Computed values

compound & case & method & result \\
\hline
HfO₂:Sn (Pca2₁, Sn on 6.25% of cation sites) & clamped to the polar phase's (001) plane at 0% biaxial strain, in its own lowest orientation, one quasi-random Hf30Sn2O64 cell & r²SCAN+rVV10 & effective CN of Sn 6.6; mean Sn bond length 2.116 Å; effective CN of Hf 6.8; mean Hf bond length 2.132 Å; effective CN of O 3.4; mean O bond length 2.129 Å \\
non-polar Pbcn phase of Hf₀.₅Zr₀.₅O₂ with 6.25% of the cations replaced by Sn & clamped to the polar phase's (001) plane at -2% biaxial strain, in its own lowest orientation, one quasi-random Hf15Zr15Sn2O64 cell & r²SCAN+rVV10 & effective CN of Sn 5.9; mean Sn bond length 2.060 Å; effective CN of Hf 5.8; mean Hf bond length 2.075 Å; effective CN of Zr 5.8; mean Zr bond length 2.091 Å \\